First-principles data

the reaction Hf(cyclo[CCHCHCHCH])(NH)* → Hf(cyclo[CCHCHCHCH])* + NH* on Hf/N-terminated HfN(100) by rev-vdW-DF2 -> breaking Hf-N bond distance at the TS 3.28 Å, magnitude of the TS imaginary frequency with the slab atoms held fixed 43 cm⁻¹, net charge on the adsorbate at the saddle point (Bader partitioning) -1.14 e, ZPE correction to Ea,fwd -0.01 eV